Calculated properties

Compound  Case  Method  Remark  d(Ru–O) [angstrom]  Length of the shortest ruthenium–ruthenium bond [angstrom]  Maximum bond distance r_max(Ru–Ru) [angstrom]  Ru–Cl bond length to the adsorbate [angstrom]
Ru(0001), with a quarter layer of O in hcp hollows (2×2)  surface Ru atom (bonded to O and 9 Ru, and to Cl of the adsorbate; 1.1 Å below the adsorbate-free surface's top heavy atom; one of 2 alike) beside intact adsorbed BCl3, coverage 0.99 per nm²  r2SCAN+rVV10  at best metastable, as a reacted form is lower  2.03  2.58  2.86  2.52